DFT results

bis(N,N'-diisopropylacetamidinato)manganese adsorbed on bare Cu(111), coverage 0.67 per nm², intact by rev-vdW-DF2 (remark: partly dissociated, with a bond stretched by over 18%) -> shortest Mn-Cu bond length between adsorbate and surface 2.60 angstrom